Calculated properties

Formula; Symmetry; Functional; Fermi-level density of states [per eV per atom]
Ti4CON2; P2/m, no. 10; r2SCAN; 0.37